Computed values

formula, space group, system, functional, remark, calculated E_gap [eV], experiment
Pb₂SbBr, No. 156, -, hybrid DFT (HSE06), -, 0.6, -
Hf3SnO8, C2/c, -, DFT (PBEsol), -, 3.9, -
gallium nitride GaN, No. 225, cell parameters taken from AlN, revTPSS, -, 1.6, "unstrained GaN (2H, P63mc): band gap = 3.4 eV"
zinc-blende MgO, -, -, HSE06@PBE, -, 5.2, "MgO (Fm-3m): band gap = 7.7 eV (direct, optical)"
Pb₃S₂Se, No. 139, "+1.5% strain along [001], no Poisson relaxation", GLLB-SC, -, 1.1, -
LaBiAl2O6, P42/mcm, -, DFT (LDA), -, 2.6, -
ZrSSe, -, "sheet, on the lattice of SnSSe", RPBE, -, 0.8, -
hafnium zirconium titanium silicide HfZrTi₂Si₈, No. 38, (001) plane strained biaxially by -1%, DFT (PBE), -, 0.0, -
intermetallic AgCuNiIn, No. 216, -, WC, -, 0.0, -
PbCdH4, P4/mmm, at 2 GPa, DFT (PBEsol), -, 0.0, -
barium lead zirconium oxide BaPb₂Zr₃O₉, No. 38, uniaxial strain ε = +3% along [100], HSE06@PBE, -, 4.4, -
SnAs₂CSe₅, No. 156, -, rev-vdW-DF2, doubtful: the gap is so narrow that the bands may be crossed or inverted, 0.0, -